DFT results

(010) HfTiSi<sub>2</sub>O<sub>8</sub> surface (space group Immm, orthorhombic), 9.4 Å thick
functional: DFT-LDA
theoretical smallest direct gap: 0.884 eV

YZrN<sub>2</sub> (space group R-3m, rhombohedral)
functional: DFT-LDA
remark: doubtful: it includes the strain energy of another functional's geometry
formation energy: -2.40 eV per atom

ScIBr (space group P2<sub>1</sub>/m, monoclinic)
functional: r2SCAN+D3(BJ)
bulk modulus: 20 GPa

tetragonal indium monotelluride (space group I4/mcm, tetragonal), P substituting for Te, site fraction 1/16
functional: DFT (r2SCAN)
theoretical gap between filled and empty levels: 0.000 eV

Nb<sub>2</sub>CSb (space group R-3m, rhombohedral), Sn substituting for Sb, site fraction 1/13
functional: DFT (r2SCAN)
lattice constant a: 3.310 Å
lattice constant c: 20.38 Å
mean distance from the doped site to its 12 nearest neighbours: 3.140 Å
change in volume per atom: -0.200 %

(101) Zr<sub>5</sub>Te<sub>4</sub> surface (space group I4/m, tetragonal), 7.2 Å thick
functional: hybrid DFT (HSE06)
theoretical band gap: 0.00 eV

Cu4Zn2Si2Te7Se (space group P1)
functional: hybrid DFT (HSE06)
theoretical band gap: 0.72 eV

LaRhGa (space group P4/nmm, tetragonal), Zn substituting for Ga, site fraction 1/8
functional: DFT (r2SCAN)
density of states within about 0.4 eV of the Fermi level: 0.691 states/eV per atom

Sn<sub>2</sub>TeS<sub>6</sub> (space group P-31m, trigonal), N substituting for S, site fraction 1/18
functional: HSE06+D3(BJ)
theoretical widest gap near the Fermi level: 1.236 eV
theoretical gap between filled and empty levels: 0.000 eV

PdPt<sub>3</sub>Ni<sub>4</sub>Sn<sub>8</sub> (space group I4mm, tetragonal)
functional: vdW-DF2
volume: 21.7 Å³ per atom

ZrCu<sub>6</sub>Ga<sub>6</sub> (space group Immm, orthorhombic)
functional: hybrid DFT (HSE06)
density of states within about 0.4 eV of the Fermi level: 0.194 states/eV per atom

Pd<sub>8</sub>Zn<sub>2</sub>As (space group Immm, orthorhombic), neutral Pd vacancy (next to 8 Pd and 4 Zn), relative to the pure elements, supercell of 33 atoms
functional: DFT (PBEsol)
formation energy: 0.85 eV

(100) Na<sub>2</sub>AgPO<sub>4</sub> surface (space group I-42m, tetragonal), 4.8 Å thick
functional: SevenNet-0 (machine-learned potential)
surface energy: 0.36 J/m²

Hf<sub>2</sub>Se<sub>3</sub>Te (space group C2/m, monoclinic)
functional: HSE06+D3(BJ)
density of states within about 0.4 eV of the Fermi level: 0.092 states/eV per atom

InGa3Al4P8 (space group R3m), Zn substituting for Al (site 2 of 4), 1 in 12
functional: DFT (r2SCAN)
lattice constant a: 3.901 Å
lattice constant c: 76.55 Å
mean distance from the doped site to its 4 nearest neighbours: 2.369 Å
change in volume per atom: -0.173 %

CoS<sub>2</sub>O<sub>6</sub>F<sub>2</sub> (cobalt(II) fluorosulfate) (space group P-3, trigonal), two-dimensional structure, 2-layer
functional: r2SCAN+rVV10
remark: doubtful
mean spacing of the layers: 6.701 Å

Mg2CdZn2Se5 (space group P1), neutral Se vacancy (next to 4 Mg), 30-atom cell
functional: DFT (PBEsol)
mean outward shift of the defect site's first shell of neighbours: -0.290 Å
largest shift of a host atom: 0.331 Å

IrNi3Si4 (space group R3), neutral Ir vacancy, 32-atom cell
functional: mTASK
density of states within about 0.4 eV of the Fermi level: 0.281 states/eV per atom

Cd<sub>6</sub>S<sub>5</sub>Se (space group P2/m, monoclinic), neutral H at an interstitial site, periodic cell with 48 atoms
functional: DFT-LDA
theoretical gap between filled and empty levels: 0.000 eV

Fe5Co6Al, (001) film, about 12 Å thick ({110} on the underlying cubic axes)
functional: DFT (PBEsol)
density of states within about 0.2 eV of the Fermi level: 0.654 states/eV per atom
spin polarisation near the Fermi level: -44.93 %
largest spin moment on one atom: 2.881 μB

Sc2HfRu3 (space group P4/mmm), (101) surface, 9.1 Å film
functional: MACE-MPA-0 (machine-learned potential)
surface energy: 2.28 J/m²

Ba<sub>5</sub>RhAu<sub>2</sub> (space group Pbam, orthorhombic)
functional: DFT (PBEsol)
density of states within about 0.4 eV of the Fermi level: 0.671 states/eV per atom

Mg6AuZn (space group I4/mmm)
functional: MACE-MPA-0 (machine-learned potential)
formation energy: -0.18 eV per atom

(010) ScSeS surface (space group P-1, triclinic), 9.6 Å thick
functional: DFT (PBEsol)
theoretical band gap: 1.42 eV

(100) Rb<sub>2</sub>AuCuTe<sub>2</sub> surface (space group C2/m, monoclinic), 8.0 Å thick
functional: revTPSS
ionization potential: 3.46 eV

BaTa<sub>2</sub>As<sub>2</sub>O<sub>11</sub> (space group R-3m, rhombohedral)
functional: MACE-MPA-0+D3(BJ) (machine-learned potential)
bulk modulus: 78 GPa

CrMn<sub>2</sub>Co (space group P4/mmm, tetragonal)
functional: DFT (r2SCAN)
remark: doubtful
density of states within about 0.2 eV of the Fermi level: 0.178 states/eV per atom
mean Fermi velocity: 3.229 10⁵ m/s
spin polarisation near the Fermi level: 55.09 %
largest spin moment on one atom: 2.983 μB

Ga<sub>5</sub>N<sub>2</sub>P<sub>2</sub>Sb (space group Cm, monoclinic), neutral Ga-on-N antisite (1-fold site), periodic cell with 30 atoms
functional: DFT (PBEsol)
mean outward shift of the defect site's first shell of neighbours: 0.118 Å
largest shift of a host atom: 1.567 Å

(11-20) LaAg<sub>2</sub>Sn surface (space group P6<sub>3</sub>/mmc, hexagonal), 11.9 Å thick
functional: SOGGA
remark: doubtful: it includes the strain energy of another functional's geometry
surface energy: 1.09 J/m²

ZrSSe (space group P3m1)
functional: r2SCAN+D3(BJ)
lattice constant a: 3.728 Å
lattice constant c: 24.04 Å

Mn<sub>2</sub>Pd<sub>9</sub>Al (space group P4/mmm, tetragonal)
functional: DFT (r2SCAN)
density of states within about 0.4 eV of the Fermi level: 0.739 states/eV per atom
spin polarisation near the Fermi level: -12.03 %
largest spin moment on one atom: 4.243 μB

HfZrTa2Se8 (space group Cm), Br substituting for Se (site 6 of 8), 1 in 16
functional: hybrid DFT (HSE06)
density of states within about 0.4 eV of the Fermi level: 0.278 states/eV per atom